Within DFT-r2SCAN, the (4 0 1) facet of Ag6Ga5 intermetallic (#8) is found to have a surface energy of 0.62 J/m².
the indium molybdenum fluoride InMoF6 (#148) was studied in r2SCAN+U, where its shear modulus equals 21 GPa and its Young's modulus equals 50 GPa.